Formula & Symmetry & Functional & Modulus of rigidity [GPa] & Young's modulus [GPa] \\
\hline
orthorhombic CoReSm & Imma & DFT-r2SCAN & 46 & 125 \\